First-principles data

Compound & System & Theory & Remark & Bond-averaged F-Ti ICOHP for added F atoms with Ti coordination number 2 [eV] & Mean fluorine–titanium bond order (ICOBI) for added fluorine bound to 2 Ti \\
\hline
rutile TiO$_2$ with 7.8 substitutions per nm² (2 F for one O) on its originally clean (110) facet & cell area 1.15 nm² & r²SCAN+rVV10 & a rebuilt layer, which a real surface needn't reach; from a provisional projection; sensitive to the slab's thickness & -3.22 & 0.40 \\